formula & symmetry & theory & result \\
\hline
B$_{2}$Mn$_{5}$Ti$_{2}$V & P4/mbm & r²SCAN & site moments (Ti) -0.58 μB; site moments (V) -1.40 μB; site moments (B) -0.17 μB \\
IrLi$_{3}$O$_{6}$Sr$_{2}$ & P$\bar{1}$ & r²SCAN & electron mass (at 4° from a) 23 m_e; electron mass (at 8° from [01−1]) 36 m_e \\